DFT results

At the PBEsol level, the (001) surface of KFeCl3 (Pnma) (14.2 Å film) shows an electron affinity of 4.0 eV. According to PBE, the (11-20) surface plane of Na<sub>2</sub>TaNbO<sub>6</sub> (R-3, #148) (8.3 Å thick layer) has an electron affinity of 3.9 eV. According to PBEsol+D3, an isolated sheet of In<sub>3</sub>Se<sub>2</sub>S (Cm, #8) (2-layer-thick film) has an electron affinity of 4.5 eV. According to r²SCAN, the (10-10) surface of Mg3Zn2CdO6 (P31m) (10.0 Å film) has an electron affinity of 3.8 eV.